DFT results

1. BaIrCu (C2/m), (100) surface, 5.3 Å film: r²SCAN surface energy 0.62 J/m²
2. Y-Ir-Ag-In compound Y3Ir2AgIn3 (P-62m): r²SCAN ΔHf -0.73 eV per atom
3. scandium gallium nitride Sc6GaN7 (I4/mmm), carbon-on-nitrogen substitution (site 1 of 4), 2.86% C: LDA calculated gap between the highest occupied and lowest unoccupied levels 0.000 eV
4. Sn4Ge4Se5Te3 (Pm), 2D sheet, 2 layers: rev-vdW-DF2 (remark: doubtful) CBM depth below vacuum 4.02 eV